Computed values

crystal, symmetry, system, method, formation energy [eV]
Zr4InN3, P63/mmc, "neutral N vacancy (site 1 of 2), 48-atom cell, from the pure elements", PET-MAD-S 1.6 (machine-learned potential), 3.1
Nb1 Si2 Zr2, No. 127, "neutral Zr monovacancy (V_Zr), 30-atom supercell, referenced to the pure elements", r2SCAN, 4.9
Ca1 N2 Sn1, No. 166, "neutral Ca on the Sn site (Ca_Sn), 28-atom supercell, referenced to the pure elements", MACE-MPA-0 (machine-learned potential), -0.9
ordered NbW0.5Mo1.5, No. 65, "neutral W monovacancy (V_W), 36-atom supercell, referenced to the pure elements", PET-OMat-S (machine-learned potential), 4.3